When a surface O atom (bonded to H and Si, and to Al of the adsorbate; donating an H bond to O; level with the adsorbate-free surface's top heavy atom) beside the adsorbed product of the step O-H* + AlMe3 → O-AlMe2* + CH4 on SiO₂(101̄0) (α-quartz) hydroxylated with 7.6 vicinal silanols per nm² (θ = 0.76 nm⁻²) is calculated with HSE06 ΔSCF on r2SCAN+rVV10 geometries (remark: its lab check passed, but had no case like this; the product may have lower forms), the BE(O 1s) relative to E_vac of the surface prior to adsorption (single-line experimental calibration) is 539.25 eV and the O 1s BE shift from the substrate signal is 1.16 eV. We ran HSE06 ΔSCF on r2SCAN+rVV10 geometries on an O atom (in CHO2; bonded to C, and to 2 Hf of the surface) of reacted HCOOH (split into CHO2 (on Hf) and H (on N)) on HfO₂(001) (monoclinic, aminated, 3.8 bridging NH₂ + 3.8 bridging OH per nm²) (θ = 0.95 nm⁻²) (remark: its lab check passed, but had no case like this; the surface is metastable, as it has a lower form; other products may be lower) and found that its BE(O 1s) relative to E_vac of the surface prior to adsorption (single-line experimental calibration) is 537.13 eV and its O 1s BE shift from the substrate signal is 2.44 eV. We ran PBEsol ΔSCF on r2SCAN+rVV10 geometries on a surface O atom (bonded to H and Al, and to Hf of the adsorbate; level with the adsorbate-free surface's top heavy atom) beside intact adsorbed Hf(OtBu)4 on amorphous Al₂O₃ with a surface OH density of 7.2 nm⁻² (θ = 0.45 nm⁻²) (remark: its lab check passed, but had no case like this; one small patch, and a learned potential made the glass; the surface is metastable, as it has a lower form; partly dissociated, with a bond stretched by over 18%; a bond of the surface opens) and found that its BE(O 1s) relative to E_vac of the surface prior to adsorption (single-line experimental calibration) is 537.08 eV and its O 1s BE shift from the substrate signal is 1.04 eV.